First-principles data

Crystal, Method, Volume increase due to the dopant [Å^3], Post-dopant-removal residual energy [eV], Magnitude of the residual volume change after removing the dopant [Å^3]
"Si0.5Ge0.5/amorphous Ti0.50(Si,Ge)0.50 interface (sample 18) with B in place of Si at site 1 of layer 2 (neighboring atoms: 2 Ge and 2 Si)", DFT (r2SCAN), -9.89, 0.00027, 0.17